Computed values

tetragonal MnCoCaGe2 (I-4m2) was studied in PET-OMat-S (machine-learned potential), where its lowest zone-center optical phonon frequency (negative if imaginary) equals 107.5 cm^-1. A neutral Ni_Al center (next to 6 Ni) in trigonal Al2Ni3PdZr2 (P3m1) (32-atom cell) was studied in r²SCAN, where its average DOS within approximately ±0.4 eV of the Fermi level equals 0.593 states/eV per atom. RbTlLiMnH6 (P3m1) was studied in MACE-MPA-0 (machine-learned potential), where its heat of formation equals -0.13 eV/atom. Within LDA, a neutral Ga vacancy (site 1 of 3) in Y2ZnGa3 (P3m1) (24-atom cell, from the pure elements) (remark: doubtful: it includes the strain energy of another functional's geometry) is found to have a ΔEf of 1.77 eV. Within r²SCAN, BaSr3S2H4 (Cm) is found to have a cell volume per atom of 22.4 Å^3/atom. Within PBEsol, the (11-20) surface of hexagonal iron cyanamide (FeCN2) (P63/mmc) (6.1 Å film) (remark: not the ground state) is found to have a total magnetic moment per atom of 0.74 Bohr magnetons per atom. Sc3Al5Ir4Co2Ni2 (Pm) was studied in SevenNet-0 (machine-learned potential), where its modulus of rigidity (Hill average) equals 36.26 GPa, its isotropic Young's modulus in the Voigt–Reuss–Hill (VRH) scheme equals 102.5 GPa, its Γ-point frequency of the computational cell's topmost phonon branch equals 322.6 cm^-1, its Poisson's ratio (Voigt–Reuss–Hill average) equals 0.414, its polycrystalline longitudinal sound velocity equals 5.128 km s⁻¹ and its aggregate shear-wave velocity VS equals 1.968 km s⁻¹. The (110) surface of ZrTiCu (I4mm) (8.6 Å film) was studied in HSE06 (remark: doubtful: it includes the strain energy of another functional's geometry), where its surface energy γ equals 2.03 J/m2.